Ga$_2$AlAs$_3$ [P3m1], biaxial ε$_∥$ = +3.6%, (0001) plane
functional: DFT-HSE06
mean atomic volume: 24 A^3/atom

Ga4NPSbAs [I-4]
functional: DFT-r2SCAN
mean atomic volume: 20 A^3/atom

Na2AlGaS4 [I-42m]
functional: DFT-r2SCAN
remark: without LO-TO splitting
highest Γ-point phonon frequency: 464 cm⁻¹

Zn$_2$Zr$_3$O$_8$ [C2/m]
functional: rigid-ion Morse (force field)
remark: without LO-TO splitting
highest Γ-point phonon frequency: 801 cm⁻¹

TiSi$_3$C$_4$ [P$\bar{4}$m2]
functional: DFT-HSE06
ΔH$_f$: -0.2 eV atom⁻¹

Cs$_6$OTeS [P3m1]
functional: optPBE-vdW
conduction-band effective mass: 0.34 m_0

AlIn$_3$SbAs$_3$ [Pm]
functional: PET-OMat-S (machine-learned potential)
ΔH$_f$: -0.2 eV atom⁻¹

ZrTi2Cu [P4/mmm]
functional: DFT-PBEsol
density of states N(E) averaged over approximately E$_F$ ± 0.2 eV: 0.993 states/eV per atom
⟨v$_F$⟩: 2.126 10⁵ m/s
polycrystalline shear modulus in the Voigt-Reuss-Hill approximation: 46.04 GPa
E$_{Hill}$: 122.5 GPa
single-crystal elastic constant C11: 188.9 GPa
single-crystal elastic constant C12: 64.29 GPa

Ta$_2$MoSi$_6$ [C222]
functional: DFT (LDA)
ΔH$_f$: -0.5 eV atom⁻¹

Cd4ZnSe2Te3 [R3m]
functional: EV93
harmonic mean of the directional hole effective masses: 0.315 m_0

W$_3$N [P6$_3$22]
functional: HSEsol
remark: without LO-TO splitting
highest Γ-point phonon frequency: 666 cm⁻¹

GaB$_2$P$_3$ [Imm2]
functional: PET-MAD-S 1.6 (machine-learned potential)
softest optical mode frequency at q = 0 (negative if unstable): 159.9 cm⁻¹